{"formula": "orthorhombic Hf2Ti2In", "sg": "#47", "case": "under biaxial strain of +2% in the (001) plane", "xc": "r2SCAN meta-GGA", "lattice constant a [Å]": 3.271, "lattice constant b [Å]": 4.138, "lattice constant c [Å]": 15.18, "density [g/cm³]": 9.171, "mean distance to the nearest neighbour [Å]": 2.952, "shortest distance from Hf to its first shell of neighbours [Å]": 2.957}
{"formula": "orthorhombic Mn2Fe4CoNi5", "sg": "#25", "xc": "DFT (PBEsol)", "lattice constant a [Å]": 2.449, "lattice constant b [Å]": 3.517, "lattice constant c [Å]": 14.73, "density [g/cm³]": 8.975, "mean distance to the nearest neighbour [Å]": 2.429, "shortest distance from Co to its first shell of neighbours [Å]": 2.397}